Computed values

With DFT-r2SCAN, we obtain for B2 Ni2 Ta1 (I4/mmm, tetragonal) a d_NN(B–B) of 1.75 Å, a minimum Ni–B interatomic distance of 2.11 Å and a minimum Ta–B interatomic distance of 2.50 Å.
With DFT-r2SCAN, we obtain for ordered Hf0.5Zr0.5Co (P4/mmm, tetragonal) a minimum Hf–Co interatomic distance of 2.76 Å and a minimum Zr–Co interatomic distance of 2.76 Å.
With DFT-r2SCAN, we obtain for Au1 Y2 (Pnma, orthorhombic) a minimum Y–Au interatomic distance of 2.88 Å.
With DFT-r2SCAN, we obtain for VAl10 (Fd-3m) a minimum V–Al interatomic distance of 2.54 Å and a d_NN(Al–Al) of 2.65 Å.
Calculations on ordered Hf0.5Zr1.5CTe (P3m1, trigonal) with DFT-r2SCAN yield a minimum Hf–C interatomic distance of 2.33 Å, a minimum Zr–C interatomic distance of 2.36 Å, a minimum Hf–Te interatomic distance of 2.94 Å and a minimum Zr–Te interatomic distance of 2.96 Å.
With DFT-r2SCAN, we obtain for Al12 Mg16 P1 (R3m, rhombohedral) a minimum Mg–P interatomic distance of 2.60 Å, a d_NN(Al–Al) of 2.67 Å, a minimum Mg–Al interatomic distance of 2.85 Å and a d_NN(Mg–Mg) of 2.97 Å.
Calculations on Al1 As2 Rb2 Tl1 (Ibam, orthorhombic) with r2SCAN+rVV10 yield a minimum Al–As interatomic distance of 2.53 Å, a minimum Tl–As interatomic distance of 3.25 Å and a minimum Rb–As interatomic distance of 3.48 Å.
With DFT-r2SCAN, we obtain for Nb4 O6 Rb1 (P4/mmm, tetragonal) a minimum Nb–O interatomic distance of 2.01 Å and a minimum Rb–O interatomic distance of 2.93 Å.
With DFT-r2SCAN, we obtain for Bi2 Co1 Hf2 Ir1 (Pm, monoclinic) a minimum Co–Bi interatomic distance of 2.63 Å, a minimum Hf–Co interatomic distance of 2.63 Å and a minimum Hf–Ir interatomic distance of 2.72 Å.
Calculations on Mo1 P2 Ti1 (Imm2, orthorhombic) with DFT-r2SCAN yield a minimum Mo–P interatomic distance of 2.44 Å and a minimum Ti–P interatomic distance of 2.47 Å.
Calculations on Br2 Ce1 Gd1 Si2 (P3m1, trigonal) with r2SCAN+rVV10 yield a d_NN(Si–Si) of 2.35 Å, a minimum Gd–Br interatomic distance of 2.97 Å and a minimum Ce–Br interatomic distance of 3.03 Å.
Calculations on Ba4 Cu1 Ir2 O9 (P1, triclinic) with r2SCAN+U yield a minimum Ir–O interatomic distance of 1.94 Å, a minimum Cu–O interatomic distance of 2.00 Å and a minimum Ba–O interatomic distance of 2.53 Å.
With DFT-r2SCAN, we obtain for Hf4IrAg (P4/mmm) a minimum Hf–Ir interatomic distance of 2.83 Å and a minimum Hf–Ag interatomic distance of 3.00 Å.
Calculations on C8H16Ag2N8Pt (P-1, triclinic) with r2SCAN+rVV10 yield a minimum N–H interatomic distance of 1.02 Å, a minimum C–H interatomic distance of 1.09 Å, a minimum C–N interatomic distance of 1.16 Å, a minimum Ag–C interatomic distance of 2.04 Å and a minimum Pt–N interatomic distance of 2.05 Å.
Calculations on Ag2 In1 Mg2 Sr1 (P-3m1, trigonal) with DFT-r2SCAN yield a minimum Mg–Ag interatomic distance of 2.80 Å, a minimum Mg–In interatomic distance of 3.05 Å and a minimum Sr–Ag interatomic distance of 3.43 Å.
With DFT-r2SCAN, we obtain for ScRh2Sb (I4/mmm) a minimum Rh–Sb interatomic distance of 2.80 Å and a minimum Sc–Rh interatomic distance of 2.80 Å.
Calculations on Cu4 Ga2 Ti1 Zn1 (P4/mmm, tetragonal) with DFT-r2SCAN yield a minimum Cu–Ga interatomic distance of 2.54 Å, a minimum Cu–Zn interatomic distance of 2.54 Å and a minimum Ti–Cu interatomic distance of 2.64 Å.
With DFT-r2SCAN, we obtain for zirconium disilicide (ZrSi2) (Cmmm, orthorhombic) a d_NN(Si–Si) of 2.39 Å and a minimum Zr–Si interatomic distance of 2.71 Å.
Calculations on As4 Si1 Sr4 (P-43n, cubic) with r2SCAN+rVV10 yield a minimum Si–As interatomic distance of 2.37 Å, a minimum Sr–As interatomic distance of 3.15 Å and a minimum Sr–Si interatomic distance of 3.16 Å.
Calculations on Rh5 Ru1 (P4/mmm, tetragonal) with DFT-r2SCAN yield a minimum Ru–Rh interatomic distance of 2.66 Å and a d_NN(Rh–Rh) of 2.68 Å.
With r2SCAN+rVV10, we obtain for Ba2 Sb1 Zn1 (Amm2, orthorhombic) a minimum Zn–Sb interatomic distance of 2.96 Å, a minimum Ba–Zn interatomic distance of 3.52 Å and a minimum Ba–Sb interatomic distance of 3.54 Å.
Calculations on Ca3 Si4 Zn4 (Immm, orthorhombic) with DFT-r2SCAN yield a d_NN(Si–Si) of 2.35 Å, a minimum Zn–Si interatomic distance of 2.37 Å, a minimum Ca–Zn interatomic distance of 3.13 Å and a minimum Ca–Si interatomic distance of 3.15 Å.
With r2SCAN+rVV10, we obtain for K3Li3MgBr8 (R-3m) a minimum Mg–Br interatomic distance of 2.71 Å, a minimum Li–Br interatomic distance of 2.77 Å and a minimum K–Br interatomic distance of 3.20 Å.
With DFT-r2SCAN, we obtain for Ir1 Rh6 Ti1 (Fm-3m, cubic) a minimum Rh–Ir interatomic distance of 2.70 Å and a minimum Ti–Rh interatomic distance of 2.70 Å.